Computed values

Ge vacancy near the interface of a pseudomorphic Ge layer grown on Si(001), 5.1 Å into the Ge from interface 1, at a site bonded to 4 Ge
functional: TASK
remark: one site in one model; one charge is only metastable; the same calculation in HSE06 missed its lab check
thermodynamic charge-state transition energy (0/-1) from the top of the germanium valence band: -0.03 eV